DFT results

compound	space group	functional	density [g/cc]	decomposition energy ΔEd (compound minus competing phases) [meV per atom]	cohesive energy (E_coh) [eV/atom]	total DOS at the Fermi energy [per eV per atom]
Ti8IrPt7Ge8	Imm2	r2SCAN	10.10	152	5.61	0.15